{"formula": "amorphous InGaZnO4 of low density (5.24 g/cm³)", "case": "O atom (bonded to 1 In and 3 Zn; to 3 Zn without the defect; 3.25 Å from the defect) at interstitial H (charge -1; as a hydroxyl; nearest metals Zn at 2.5 Å, Ga at 2.5 Å, In at 2.6 Å, In at 2.7 Å and Zn at 3.0 Å)", "xc": "DFT (r2SCAN)", "remark": "such values missed their lab check; a learned potential made the glass; metals trap two of the electrons, and in HSE06 such forms are almost never as stable as charge +1; includes a lasting rearrangement of the glass", "¹⁷O quadrupolar coupling constant C_Q [MHz]": 2.75, "EFG tensor asymmetry": 0.38}